Computed values

Q: What does EV93 give for ordered Mg0.2Cd0.8S(11-20) (space group R3m) (6.2 Å film)?
A: The ionization potential is 5.61 eV.

Q: What does r2SCAN give for ordered AlP0.2As0.2Sb0.6(010) (space group Imm2) (6.3 Å film)?
A: The ionization potential is 5.05 eV.

Q: What does rev-vdW-DF2 give for a nanosheet of PdGeS3 (space group Cmc2_1) (1 layer)?
A: The ionization potential is 5.70 eV.

Q: What does HSE06 give for ordered In0.8Ga0.2As(100) (space group I-4) (9.5 Å film)?
A: The ionization potential is 4.90 eV.

Task: estimate the PBEsol result for a nanosheet of In2S2Se (space group R-3m) (1 layer).
Answer: ionization potential 6.46 eV

Q: What does PBEsol give for LaAgOSe(100) (space group P4/nmm) (6.1 Å film)?
A: The ionization potential is 3.66 eV.

Q: What does vdW-DF-C09 give for Ba2PoMnO6(110) (space group Fm-3m) (5.8 Å film) (remark: not the ground state)?
A: The ionization potential is 3.83 eV.

Q: What does PBEsol give for LiPoO2Br(010) (space group P2_1/m) (4.1 Å film)?
A: The ionization potential is 6.68 eV.

Q: What does HSE06+D3 give for a sheet of LaFI2 (space group P63/mmc) (2 layers)?
A: The ionization potential is 7.16 eV.

Task: estimate the PBEsol result for Hg3S2Te(010) (space group Cc) (6.5 Å film).
Answer: ionization potential 5.29 eV

Q: What does LDA give for KNaPH(11-20) (space group P3m1) (12.4 Å film)?
A: The ionization potential is 2.90 eV.

Task: estimate the LDA result for a nanosheet of Hf2Sn3S9Se (space group Cm) (2 layers).
Answer: ionization potential 6.38 eV

Q: What does optB86b-vdW give for a sheet of W2S3Te (space group Cm) (1 layer) (remark: doubtful)?
A: The ionization potential is 5.99 eV.

Task: estimate the AM05 result for Cd3SnSe4(100) (space group I-42m) (15.6 Å film).
Answer: ionization potential 4.94 eV

Q: What does r2SCAN give for ScCuOS(100) (space group P4/nmm) (10.8 Å film) (remark: doubtful: the cells may differ in a second way, such as a distortion that only some of them made, so their differences needn't come from the stated change)?
A: The ionization potential is 4.24 eV.

Q: What does mTASK give for LiAuH2(11-20) (space group R-3m) (11.0 Å film)?
A: The ionization potential is 4.78 eV.